Calculated properties

Task: estimate the RPBE + transition-state theory with a kT/h prefactor result for an O dangling bond on an O with a single Hf neighbor near the interface of amorphous HfO₂ on single-layer WS₂ (1.4 Å into the amorphous HfO2 from interface 1, total charge 0, reaction: O-H + H′2 → O-H′ + HH′) (remark: one path at one site in one model; more than one step, with one saddle converged; not checked against measurements).
Answer: log10 of the ZPE-corrected forward rate constant in s⁻¹ at 125 °C -7.7, log10 of the ZPE-corrected forward rate constant in s⁻¹ at 400 °C 0.9, log10 of the backward rate constant in s⁻¹, including ZPE correction, at 125 °C -6.8 and log10 of the backward rate constant in s⁻¹, including ZPE correction, at 400 °C 1.5